Computed values

## H-terminated Si(001)-(2×1) except at the reaction site, reaction GeCl4(g) → GeCl3* + Cl* (dissociative adsorption; GeCl3 goes to the Si atom and Cl to the Ge atom) at neighbouring atoms of two dimers in one row (bare Si and bare Ge), cell cross-section 2.36 nm² parallel to the surface
transition-state theory on HSE06-D3(BJ)//r2SCAN+rVV10 results
remark: r2SCAN+rVV10 missed its lab check on barriers; a lower path may exist
log10 of the rate constant in s⁻¹ from the adsorbed state at 800 °C: 11.4
log10 of the rate constant in s⁻¹ from the adsorbed state at 1000 °C: 11.6

## gaseous AlCl3(OH2)
PBE0-D3(BJ) results
closest Al-Cl separation between the central atom and its ligands: 2.090 Å
r_max(Al–Cl), central atom to ligand: 2.111 Å
r(Al-O) between the central atom and the ligand: 1.946 Å
q(Al) of the central atom, IAO: 1.02 e
QTAIM atomic charge q(Al) at the central atom: 2.45 e

## low-density amorphous structure of InGaZnO₄ at 4.75 grams per cubic centimetre, 24 In atoms, no defects, quench #1
r2SCAN with semicore states results
remark: such values missed their lab check, which had only other elements; a learned potential made the glass
average magnitude of the ¹¹⁵In quadrupole coupling constant C_Q over all In atoms: 293 MHz
average absolute nuclear quadrupole coupling constant (C_Q) of ¹¹⁵In for the 18 sites with 5-fold oxygen coordination: 294 MHz
average absolute nuclear quadrupole coupling constant (C_Q) of ¹¹⁵In for the 4 sites with 6-fold oxygen coordination: 260 MHz

## Al/Ir-terminated IrAl(110) with one Al atom 2.2 Å below the surface replaced by Ge
r2SCAN+rVV10 on rescaled rev-vdW-DF2 geometries results
remark: the same calculation in rev-vdW-DF2 missed its lab check on pure metals
substitutional formation energy E_form (Ge supplied by solid germanium, Al removed to solid aluminum): 1.83 eV
seg. energy (ref. like site at depth 4.4 Å, negative favors this site): -0.42 eV